Calculated properties

Compound; System; Functional; Remark; log10 of the surface reaction rate constant in s⁻¹, starting from the adsorbed state, at 300 °C; log10 of the surface reaction rate constant in s⁻¹, starting from the adsorbed state, at 400 °C
hydroxylated α-cristobalite SiO₂(101) with 4.9 single silanols per nm²; reaction CoCp(CO)2 → Co(C5H5)(CO)* + CO (neutral ligand's displacement), 1.63 nm² cell; transition-state theory on HSE06-D3(BJ)//r2SCAN+rVV10; "not checked against measurements; the products lie above the transition state"; -2.0; 0.3